First-principles data

[HSE06 on r2SCAN geometries] single Ag impurity in OSG (SiCOH) with a CH3/Si ratio of 1, q = 0, ensemble mean over amorphous models, lowest-energy site in each (remark: not checked against measurements; the glass is a bond-switching model): solution energy relative to a free silver atom = 0.09 eV
[r²SCAN] O_i in amorphous InGaZnO4 with a low mass density of 5.53 g/cm³, where the defect of charge 0 is a peroxide species, first O coordinated to Ga at 1.87 Å and Zn at 1.95 Å, second to Zn at 1.96 and 2.19 Å (remark: a learned potential made the glass; not checked against measurements, and a related check on crystals missed; one site in one model; includes a lasting rearrangement of the glass): charge-state transition level (0/2-) referenced to the VBM = 0.11 eV
[LDA + Kubo-Greenwood on PBEsol geometries] orthorhombic NiSi (nickel monosilicide) (Pnma, no. 62), random substitution of nickel by iridium, concentration 6% on the nickel sublattice, 3.1 per 100 sites overall, frozen ions, orientationally averaged (remark: over 15% unsure, as the sampled cells differ): residual electrical resistivity = 16.4 μΩ·cm, specific residual resistivity of the defects ρ0/c = 5.2 μΩ cm per % of sites
[HSE06 on r2SCAN+rVV10 geometries] freestanding (111)-oriented Hf0.5Zr0.5O2 thin film 3 cation layers thick, cut from the ferroelectric orthorhombic Pca2_1 phase, polarization along the c axis, alternating Hf/Zr layers, per 45 Å² surface cell: 4 adsorbed H2O per side, 1 H⁺ moved from the positive to the negative side (remark: not checked against measurements; some molecules are loosely bound and turn easily; sensitive to the arrangement of H; the k-mesh can miss a band edge): bulk-based EA of the negatively polarized surface = 0.36 eV
[ωB97M-V/SMD//B3LYP-D4] hydrolytic cleavage of the aluminum–arsenic bond of the AlAs model compound Al(OH)2(H2O)-AsH2 by H3O⁺ in aqueous acid, extra explicit H2O: 3, etchant: 1 mol/L, reaction type: hydrolysis (remark: this method missed its lab check; the metal has fewer neighbors than in many solids, so may react far more easily than its film; the metal may hold too few waters; ωB97M-V's barriers on metals are below measured ones): gas-phase electronic energy component of the Gibbs free energy of activation at 25 °C = 102.9 kJ mol⁻¹, ΔΔG‡_solv (continuum model, 25 °C) = -70.0 kJ mol⁻¹, zero-point energy contribution to the Gibbs free energy of activation at 25 °C = 3.9 kJ mol⁻¹, thermal enthalpy contribution to the Gibbs free energy of activation at 25 °C = -3.4 kJ mol⁻¹, entropy term (-TΔS) of the free energy barrier at 25 °C = 9.1 kJ mol⁻¹
[r2SCAN+rVV10] single Cs atom on suspended 1H-MoS2 monolayer with a 21.8° 5-7 tilt grain boundary having S-S bonds (remark: not checked against measurements): penetration barrier through the sheet from the landing site = 10.14 eV
[r2SCAN+rVV10] hydroxylated α-Al2O3(0001), with 15.3 bridging OH per nm², band of the O-H stretch of hydrogen-bonded OH bonded to two Al (the lower in wavenumber of 2 such; 2 modes per cell) at the reacting site before the step O-SiMe3* + TiCl4 → O-TiCl3* + SiMe3Cl (earlier: SiMe3(NMe2) binds at O-H and loses NMe2 as HNMe2), 1.4 nm² cell (remark: not checked against measurements): infrared intensity per cell for polarization perpendicular to the surface = 2.0 km/mol
[r²SCAN] alpha-quartz silica (P3221, no. 154), (C_O–Cu_i) defect complex, spin-polarized, total moment 1 μB at charge state -2 and 0 μB at charge state -3, not the lowest-energy structure but a metastable one at charge state -2 (remark: one charge is never the lowest (negative U); an unsure charge correction; this method missed its lab check): charge-state transition level (2-/3-) referenced to the VBM = 4.95 eV, charge-state transition level (2-/3-) under the CBM = 1.66 eV
[r2SCAN+rVV10] (Be, Ge) co-doped layered hexagonal AlN with 12.5% Be and 12.5% Ge on the cation sites, layers held flat, fully relaxed Al36Be6Ge6N48 supercell, one special quasi-random structure: ECN(N) = 4.3, average bond length lav of N = 1.911 Å
[PBE0-D3(BJ) on r2SCAN+rVV10 geometries] BSG dielectric containing four boron atoms per 15 silicon atoms (represented by Si30B8O72), one NH3 molecule, site of lowest insertion energy in one supercell, nearest atom of the unperturbed glass 2.19 Å from its center, tightest contact N–B 1.67 Å (remark: not checked against measurements; the glass is a bond-switching model): binding energy of the dissolved species in the host (free gas as zero, negative if bound) = -1.06 eV
[rev-vdW-DF2] CH3CHCH adsorbate on Ir(100) (remark: some starts fell apart, so it may be short-lived): net charge of the adsorbed species by Bader analysis = -0.21 e, work-function difference between the surface with and without the adsorbate, one adsorbate per 1.19 nm² = -0.60 eV, highest-frequency harmonic mode of the adsorbate = 3020 cm^-1
[HSE06 on r2SCAN geometries] amorphous multicomponent oxide with In, Ga and Zn cations in a mole ratio of 1:2:1, O atom (bonded to 1 In, 1 Ga and 2 Zn at 1.88 to 2.18 Å), non-defective cell, melt-quench realization 7 (remark: such values missed their lab check; a learned potential made the glass): electric quadrupole coupling constant C_Q of the O-17 nucleus = 2.73 MHz
[rev-vdW-DF2] clean Mo(110) surface, band of the C-H stretch of CH bonded to two C and two Mo (mixed with the antisymmetric C-H stretch of CH3 bonded to C; one mode per cell) at the reacting site after the step Pt(MeCp)Me3 → Pt(MeCp)Me2* + Me*, cell area 1.1 nm² (remark: such values missed their lab check in r2SCAN+rVV10; other bonds also changed, which the equation doesn't show; the product may have lower forms): harmonic normal-mode frequency = 2996 cm^-1
[r2SCAN+rVV10] non-crystalline Ta2O5, reaction Ta-O + HBr → Ta-Br + H-O of one molecule with one Ta-O bond, at one 1.9 Å bond picked for a low transition state and for a low product, with the attacked Ta bonded to 5 O, and the leaving O to 2 Ta at an angle of 147° to the bond, with the molecule beside it, before it reacts (remark: a learned potential made the glass): net Bader charge of the tantalum atom under attack = 2.92 e, QTAIM charge of the leaving O atom = -1.18 e, QTAIM charge of the molecule's Br atom = -0.10 e, AIM charge on the hydrogen atom being transferred = 0.15 e
[ωB97X-D3(BJ)] the gas-phase protolysis W(OH)2F4 + H2O → W(OH)3F3 + HF: activation entropy ΔS‡ at 298 K and 1 bar for the singlet pathway from isolated reactants = -183.2 J/(mol K), ZPE contribution to ΔH‡ relative to the separated reactants on the singlet surface = 10.9 kJ mol⁻¹
[LAK on r2SCAN geometries] amorphous oxide of In and Zn in the atomic ratio 1:3, Zn atom (bonded to 4 O; 3.36 Å from the defect) at an O vacancy (charge 0; the missing O was bonded to 2 In and 1 Zn; nearest metals Zn at 1.2 Å, In at 1.9 Å, In at 2.1 Å, Zn at 3.2 Å and Zn at 3.4 Å) (remark: such values missed their lab check; a learned potential made the glass): C_Q(⁶⁷Zn) = 24.4 MHz
[G0W0@ωB97X-D3(BJ)//ωB97X-D3(BJ)] gaseous Ga(OH2), name: aquagallium (remark: not checked against measurements): ionisation energy of occupied level 1, counted from the highest, degenerate levels grouped = 5.1 eV, ionisation energy of occupied level 2, counted from the highest, degenerate levels grouped = 10.1 eV, ionisation energy of occupied level 3, counted from the highest, degenerate levels grouped = 11.0 eV, ionisation energy of occupied level 4, counted from the highest, degenerate levels grouped = 13.8 eV, ionisation energy of occupied level 5, counted from the highest, degenerate levels grouped = 16.0 eV, ionisation energy of occupied level 6, counted from the highest, degenerate levels grouped = 19.9 eV
[transition-state theory with Eckart tunneling on PW6B95-D3(BJ)//ωB97X-D3(BJ)] the gas-phase abstraction Ga(C2H5)3 + CH3 → Ga(C2H4)(C2H5)2 + CH4: log10(k∞/cm³ molecule⁻¹ s⁻¹) at 100 °C = -17.3, log10(k∞/cm³ molecule⁻¹ s⁻¹) at 200 °C = -16.5, log10(k∞/cm³ molecule⁻¹ s⁻¹) at 300 °C = -15.9, log10(k∞/cm³ molecule⁻¹ s⁻¹) at 400 °C = -15.5
[PBEsol on HSE06 geometries] h-BN (P63/mmc), Be on B's site next to a vacancy of N, at the measured lattice, charge +1, spin 1/2, about Cs symmetry, nucleus: B with 3 N at 1.42 to 1.45 Å, 2.53 Å from the atom with the most spin (remark: this charge is never the stable one): a_iso(¹¹B) = 26.7 MHz, ¹¹B anisotropic hyperfine constant b (A∥ = a + 2b) = 1.52 MHz, boron-11 quadrupole coupling constant (QCC) = 3.40 MHz, Voronoi spin population of the atom = 0.007 electrons
[DD-PBE0 on r2SCAN geometries] one Ge interstitial in porous carbon-doped oxide (SiCOH) with a methyl-to-Si ratio of 2/3, Fermi level at the middle of the band gap (remark: not checked against measurements; the glass is a bond-switching model; no lower charge was tried): equilibrium charge state = 0.00 e
[LAK on r2SCAN geometries] 4H-SiC (P63mc) with a substitutional Zn concentration of 1.3×10²¹/cm³ (2.78% of Si lattice sites), uncharged dopants in a regular array, each on a hexagonal site next to 4 carbon atoms, r2SCAN lattice as before doping, 3m symmetry at the dopant, SOC ignored (remark: not checked against measurements): calculated bandgap of the undoped material = 3.008 eV
[LAK on r2SCAN geometries] P42/mnm phase of SnO2 in which bromine substitutes for 1.04% of the oxygen atoms (5.7×10²⁰ dopants per cm³), neutral dopants in a periodic supercell, undoped r2SCAN lattice parameters, C2v site symmetry, without SOC (remark: not checked against measurements; another form is close in energy, and other methods may prefer it): ΔE_VBM (doped minus undoped, host cores aligned) = -0.007 eV, valence-band-edge spectral weight after doping = 96 %, atom-projected weight of Br at the valence band edge EV = 1.1 %, ΔEC on doping (host-core aligned) = -0.013 eV, remaining spectral weight at the bottom of the conduction band = 98 %, percentage contribution of bromine to the conduction band minimum (CBM) = 0.6 %
[ωB97M-V/SMD//B3LYP-D4] the second transition state in the aqueous cleavage of the Ga-Sb bond of GaCl2(H2O)-SbH2 (a cluster model of GaSb) by acid hydrolysis with H3O⁺, 3 further explicit waters, etchant at 1 mol/L, hydrolysis; at this point: Ga-Sb breaks (remark: the vibrations don't confirm a saddle): Ga-Sb Wiberg bond order (bond to the leaving group) = 0.19, q_IAO(central Ga) = 1.01 e, leaving Sb atom charge (IAO) = 0.41 e
[HSE06 on r2SCAN geometries] amorphous oxide of In and Zn in the atomic ratio 1:2, O atom (bonded to 1 In and 3 Zn at 1.95 to 2.13 Å), non-defective cell, melt-quench realization 6 (remark: such values missed their lab check; a learned potential made the glass): electric quadrupole coupling constant C_Q of the O-17 nucleus = -3.33 MHz
[r²SCAN] V_O–F complex near the m-HfO2(001)/a-SiO2 interface, 0.8 Å from interface 2, on the monoclinic HfO2 side (remark: one site in one model; a lower state of another sort isn't counted; not checked against measurements): binding energy (positive if bound) relative to a free F atom (Fermi level at the VBM of monoclinic HfO2) = 4.54 eV, binding energy (positive if bound) relative to a free F atom (Fermi level at mid-gap of monoclinic HfO2) = 6.83 eV
[DLPNO-CCSD(T)/CBS//B3LYP-D4 plus ωB97M-V/SMD solvation] Si-C bond rupture in the Si(OH)3-CH2F model cluster by HF2⁻(aq), representing a pristine or plasma-processed low-k film, extra explicit waters: 3, etchant: 1 M, mechanism: associative (remark: this method missed its lab check; the change with temperature is unreliable; B3LYP-D4 and ωB97M-V disagree, so the saddle may be misplaced): log10 of the pseudo-first-order Eyring rate constant per bond in s⁻¹ at 80 °C and 1 mol/L etchant = -8.5
[LC-ωPBE-D3(BJ)/SMD//B3LYP-D4] the aqueous cleavage of the Si-Si bond of SiH2(NH2)-SiH3 (a cluster model of silicon-rich nitride) by HF, 3 further explicit waters, etchant at 1 mol/L, associative path (remark: this method missed its lab check; in ωB97M-V/SMD it lies below a neighboring minimum, so is no barrier from that side; a structure keeps a stray imaginary mode): Gibbs energy of the Si–O bond-forming transition state (TS2) at 25 °C measured from the reactants at infinite separation = 6.7 kJ mol⁻¹
[r2SCAN+rVV10] Mo(CO)6 on θ-TaN(0001) carrying a complete NH overlayer in the lattice sites of the next N layer, not dissociated, surface concentration 1.12E14 cm-2 (remark: an idealized termination): net charge of the adsorbed species by Bader partitioning = -0.06 e, Δφ upon adsorption = 0.18 eV
[HSE06] SiO2 on the polar faces of GaN, added O atom (bonded to 4 Ga at 2.00 to 2.09 Å; 1.3 Å into the GaN from the interface at the Ga face (0001) of GaN) at an N vacancy with added O (charge +1; 1.3 Å into the GaN from the interface at the Ga face (0001) of GaN) in a stack (remark: one small model of the interface): ground-state IAO charge of O = -0.71 e
[binary-encounter-Bethe (BEB) theory on G0W0 levels//ωB97X-D3(BJ)] gaseous VF4, name: vanadium tetrafluoride (remark: not checked against measurements; a structure keeps a stray imaginary mode): Maxwellian-averaged ionization rate coefficient at an electron temperature of 2 eV = 2.2e-17 m³/s, Maxwellian-averaged ionization rate coefficient at an electron temperature of 3 eV = 3.5e-16 m³/s, Maxwellian-averaged ionization rate coefficient at an electron temperature of 5 eV = 4e-15 m³/s, Maxwellian-averaged ionization rate coefficient at an electron temperature of 10 eV = 3.2e-14 m³/s
[binary-encounter-Bethe (BEB) theory on G0W0 levels//ωB97X-D3(BJ)] gaseous SiH2(thf), name: dihydrido(tetrahydrofuran)silicon (remark: not checked against measurements): total electron-impact ionization cross section at 50 eV = 16.7 Å², total electron-impact ionization cross section at 70 eV = 17.3 Å², total electron-impact ionization cross section at 100 eV = 16.6 Å², total electron-impact ionization cross section at 200 eV = 12.9 Å², total electron-impact ionization cross section at 500 eV = 7.44 Å², total electron-impact ionization cross section at 1000 eV = 4.49 Å²
[r2SCAN+rVV10] silicon-rich hydrogenated amorphous silicon nitride (SiN:H) with 13% H (modelled as Si52N56H16), one triplet O2 molecule, at one cell's lowest site, centred 2.16 Å from the nearest atom of the undisturbed glass, closest contact O to H 2.08 Å, at rest (remark: the glass is a bond-switching model; the search can miss sites where the gas takes an electron or reacts): total Bader charge of the molecule = -0.11 e, molecular spin moment ratio μ_mol/μ_free = 0.95, length of the intramolecular bond (r_intra) = 1.231 Å, largest single-atom displacement of the glass network = 0.12 Å, strain energy E_strain of the host glass = 0.03 eV